Compound  System  Method  Remark  log10 of the ratio of the uptake rate on Ru(0001) to that on SiOCH at 150 °C  log10 of the ratio of the uptake rate on Ru(0001) to that on SiOCH at 250 °C  log10 of the ratio of the uptake rate on Ru(0001) to that on SiOCH at 350 °C
bare Ru(0001) against SiOCH (modelled by methylated amorphous SiO2 with 2.8 Si-CH3 and 1.4 OH per nm²)  initial uptake of RuO4 after the inhibitor 2,2,6,6-tetramethyl-3,5-heptanedione (enol) (100 Pa; a layer with a one-molecule gap in each cell wherever it stays), precursor at 10 Pa  transition-state theory on r2SCAN+rVV10 (no better than guessing on published processes)  this method missed its lab check on sticking probabilities; first steps on ideal surfaces, not a film's selectivity; one patch of a glass that a learned potential made; the slab may have a lower form; this approach missed its lab check on selectivity; uptake on Ru(0001) is rough; uptake on SiOCH may be too low  13.2  11.5  10.2